SrTeF6 (space group Fm-3m) | WC | harmonic mean of the directional hole effective masses 1.101 m₀
CdZn2In2O6 (space group R3m) | DFT (r2SCAN) | harmonic mean of the directional hole effective masses 1.366 m₀